{"compound": "cubic SmBi", "space_group": "Fm-3m", "method": "phonons alone in PBEsol, at 300 K", "electron mean free path λ (300 K) [nm]": 26.6}
{"compound": "orthorhombic Cu2Pd3O8", "space_group": "Cmmm", "method": "r2SCAN+U", "total magnetic moment per atom [μB/atom]": 0.0}
{"compound": "cubic TcO3", "space_group": "Pm-3m", "method": "r2SCAN", "total magnetic moment per atom [μB/atom]": 0.0}
{"compound": "rhombohedral Ca5Sm2Rh", "space_group": "R-3m", "system": "spin polarization neglected", "method": "r2SCAN", "formation enthalpy [eV atom⁻¹]": -0.2}
{"compound": "trigonal ordered LiIn1.75Al0.25GeSb", "space_group": "P3m1", "method": "r2SCAN+rVV10", "crystallographic density Dx [g/cm^3]": 5.30, "E_hull (compound itself excluded from the hull) [meV per atom]": 44, "E_coh [eV atom⁻¹]": 3.04}
{"compound": "monoclinic Sc2Ti4O11", "space_group": "Cc", "method": "HSE06", "calculated minimum direct band gap [eV]": 4.40}
{"compound": "orthorhombic Bi2SnS4", "space_group": "Pnma", "system": "wavelength: 193", "method": "HSE06", "real part of the complex refractive index at 193 nm from HSE06 bands": 1.41, "optical birefringence at a wavelength of 193 nm based on the HSE06 electronic structure": 0.543}
{"compound": "NaCdSb", "space_group": "Pnma", "system": "(100) surface", "method": "r2SCAN", "surface energy γ [J m-2]": 0.3}
{"compound": "orthorhombic GeSe2", "space_group": "Fdd2", "method": "r2SCAN+rVV10", "bulk modulus [GPa]": 21}
{"compound": "Be2B2O5", "space_group": "C2", "method": "r2SCAN", "modulus of rigidity (G) [GPa]": 150, "E [GPa]": 360}
{"compound": "rhombohedral HgNiO2", "space_group": "R-3m", "system": "temperature: 300, mass of: Hg, mass: 23.0", "method": "Boltzmann equation in r2SCAN+U, with Hg's mass set to 23", "remark": "without scattering by spins", "r2SCAN+U Boltzmann-transport lattice thermal conductivity κ_lat at room temperature, averaged over x, y and z, with the mass of one element artificially changed [W/(m K)]": 24.01, "largest eigenvalue of the κl tensor at room temperature (Peierls–Boltzmann equation, r2SCAN+U, mass of one species rescaled) [W/(m K)]": 28.33, "lattice thermal conductivity along the least conductive direction at room temperature (BTE, r2SCAN+U, atomic mass of one element modified) [W/(m K)]": 21.86, "κL,max/κL,min at room temperature with the mass of one element modified (r²SCAN+U, BTE)": 1.30, "directionally averaged lattice thermal conductivity of the isotopically pure crystal at room temperature from the Boltzmann transport equation using r²SCAN+U, with an altered atomic mass for one element [W/(m K)]": 24.45, "a-axis lattice thermal conductivity at room temperature (BTE, r2SCAN+U, atomic mass of one element modified) [W/(m K)]": 21.86}
{"compound": "hexagonal ZnSi2(11-24) surface", "space_group": "P6_3/mmc", "method": "r2SCAN+D4", "surface energy γ [J m-2]": 0.8}
{"compound": "Ta8InSn", "space_group": "R-3m", "method": "r2SCAN", "total magnetic moment per atom [μB/atom]": 0.0}
{"compound": "alpha-Al2O3", "space_group": "R-3c", "system": "temperature: 300, bands: hse06, carriers: electrons, doping: 19", "method": "strained cells' stresses (r2SCAN)", "longitudinal elastic constant supplied to AMSET [GPa]": 476}
{"compound": "hexagonal Y2Sc4O9", "space_group": "P6_3cm", "method": "r2SCAN", "bulk modulus [GPa]": 164}
{"compound": "orthorhombic K2NaSbSeS3", "space_group": "Cmc2_1", "method": "DD-r2SCANH with spin-orbit coupling", "minimum direct energy gap less the fundamental gap with the dielectric-dependent hybrid DD-r²SCANH [eV]": 0.00}
{"compound": "cubic Ni7O8", "space_group": "Fm-3m", "method": "r2SCAN", "site magnetic moment (max.) [Bohr magnetons]": 1.57, "magnetic polarization J [T]": 0.00, "ferromagnetic stabilization energy relative to the lowest competing magnetic order [meV per magnetic atom]": -168}
{"compound": "tetragonal Ti2TaSb", "space_group": "P4_2/mmc", "method": "r2SCAN", "crystallographic density Dx [g/cm^3]": 9.21, "E_coh [eV atom⁻¹]": 5.28, "DOS at the Fermi level [per eV per atom]": 0.889}
{"compound": "triclinic (Se2S2)(SO3F)2", "space_group": "P-1", "method": "G₀W₀@r2SCAN", "calculated smallest vertical QP gap minus fundamental QP gap (G₀W₀ without e–h interaction) [eV]": 0.07}
{"compound": "rhombohedral La3Cu3BiSb3(10-10) surface", "space_group": "R3c", "method": "r2SCAN", "remark": "may be polar", "surface energy γ [J m-2]": 1.0}
{"compound": "SrCo2Al9", "space_group": "P6/mmm", "method": "PBEsol", "ρ(300 K) [μΩ cm]": 13}
{"compound": "WIr2B6", "space_group": "Cmcm", "method": "r2SCAN", "volume per atom [Å^3/atom]": 9}
{"compound": "NaReO4", "space_group": "I41/a", "method": "r2SCANh", "formation enthalpy [eV atom⁻¹]": -1.9, "measured": "formation enthalpy = -249.4 kcal/mol (298 K)"}
{"compound": "Cu2Te", "space_group": "Pmmn", "system": "start: r²SCAN", "method": "G₀W₀@r2SCAN", "inelastic lifetime τ of 2 eV electrons in the G0W0 approximation [fs]": 25.4, "single-shot GW inelastic MFP of excited electrons at 2 eV [nm]": 21.0, "single-shot GW inelastic MFP of excited electrons at 5 eV [nm]": 3.1}